DFT results

According to DFT-LDA, a (010)-oriented surface of IrAsTe [P2₁/c, no. 14] (12.3 Å film) has an EA of 4.85 eV. At the HISS level, a (100)-oriented surface of Pb₂SeTe [Pmn2₁, no. 31] (4.5 Å film) shows an EA of 3.34 eV. According to r2SCAN meta-GGA, a (110)-oriented surface of CoLiNa₂H₆ [Fm3̄m, no. 225] (9.9 Å film) has an EA of 2.53 eV. According to r2SCAN meta-GGA, a (112̄0)-oriented surface of Ra₂AsI [R3̄m, no. 166] (4.9 Å film) has an EA of 1.67 eV. At the HSE06 hybrid DFT level, the (100) surface of Ga4AlN3P2 [C2] (15.4 Å film) shows an EA of 4.59 eV. According to v2-sregTM, a (101)-oriented surface of PbBaCl₄ [P4/mmm, no. 123] (8.2 Å film) has an EA of 3.42 eV. According to r2SCAN+rVV10, a (100) film of Pb2SnS3 (about 8 Å thick ({110} on the underlying cubic axes), with Hg for the outermost Pb) has an EA of 4.56 eV. According to HSE06 hybrid DFT, a (100)-oriented surface of CuRbO₂ [C2/c, no. 15] (6.4 Å film) has an EA of 1.01 eV.